First-principles data

* intermediate species in the vapor-phase ligand exchange of Ti(CH3)Cl3 with Zn(C2H5)2 producing Ti(C2H5)Cl3 and Zn(C2H5)(CH3), singlet, whose only reacting bonds are the old Ti-C and the new Ti-C, off the path: PW6B95-D3(BJ)//ωB97X-D3(BJ) (remark: not checked against measurements) ΔH_298 with respect to the isolated reactants -48.7 kJ mol⁻¹
* reactant complex of the gas-phase ligand exchange SiH(N(CH3)2)3 + Al(CH3)3 → SiH(CH3)(N(CH3)2)2 + Al(N(CH3)2)(CH3)2, calculated as a singlet: PW6B95-D3(BJ)//ωB97X-D3(BJ) (remark: not checked against measurements) ΔH_298 with respect to the isolated reactants -85.1 kJ mol⁻¹
* Rh(CH2CHCH2)(CO)···HBr precursor complex on the gas-phase oxidative-addition pathway to RhH(CH2CHCH2)Br(CO), calculated as a singlet: PBE0-D3(BJ)//ωB97X-D3(BJ) (remark: not checked against measurements) ΔH_298 with respect to the isolated reactants -67.5 kJ mol⁻¹
* an intermediate of the gas-phase ligand exchange WH2Cl4 + BH3 → WH3Cl3 + BH2Cl, singlet, with both the old and the new bonds: PBE0-D3(BJ)//ωB97X-D3(BJ) (remark: not checked against measurements) ΔH_298 with respect to the isolated reactants -130.9 kJ mol⁻¹
* the product complex of the gas-phase protolysis Rh(EtCp)(cod) + N2H4 → Rh(NH2NH)(cod) + EtCpH, singlet; EtCpH: 1-ethylcyclopentadiene, cod: 1,5-cyclooctadiene: ωB97M-V//ωB97X-D3(BJ) (remark: not checked against measurements) ΔH_298 with respect to the isolated reactants 99.8 kJ mol⁻¹
* prereaction complex for gas-phase formation of Ru(CH3O)F4 and HF from RuF5 and CH3OH by protonolysis, 2S + 1 = 4: ωB97M-V//ωB97X-D3(BJ) (remark: not checked against measurements) ΔH_298 with respect to the isolated reactants -164.9 kJ mol⁻¹
* an intermediate of the gas-phase ligand exchange Rh(C2H4)2(acac) + SiH3N(CH3)2 → Rh(N(CH3)2)(C2H4)2 + SiH3OC(CH3)(CHC(CH3)(O)), singlet, with both the old and the new bonds; acac: acetylacetonate: PW6B95-D3(BJ)//ωB97X-D3(BJ) (remark: not checked against measurements) ΔH_298 with respect to the isolated reactants 24.6 kJ mol⁻¹